| Compound | Case | Method | Remark | d_avg of the bonds involved in the stretching mode [Å] |
|---|---|---|---|---|
| (101) surface of α-cristobalite SiO₂ with 4.9 Q³ silanols/nm² | band of the O-H stretch of hydrogen-bonded OH bonded to Hf and Si (one mode per cell) at the reacting site after the step O-HfCl3* + H2O2 → O-HfCl2(OOH)* + HCl (earlier: HfCl4 binds at O-H and loses Cl as HCl), in-plane cell area of 1.6 nm² | rev-vdW-DF2 | the product may have lower forms | 0.994 |